rev-vdW-DF2 predicts that the band of the O-H stretch of weakly hydrogen-bonded OH bonded to Si (mixed with the O-H stretch of weakly hydrogen-bonded OH bonded to La and Si; one mode per cell) at the reacting site after the step La-O-H* + Hf(NMe2)4 → La-O-Hf(NMe2)3* + HNMe2 (earlier: LaCp3 binds at O-H and loses Cp as CpH, then H2O replaces the grafted group's Cp with OH, releasing CpH (twice)) on hydroxylated (101) face of α-cristobalite SiO2 with 4.9 OH nm⁻² present as single silanols (cell covering 1.6 square nanometres) (remark: such values missed their lab check in r2SCAN+rVV10; other bonds also changed, which the equation doesn't show; the product may have lower forms) has a harmonic vibrational frequency of 3540 1/cm.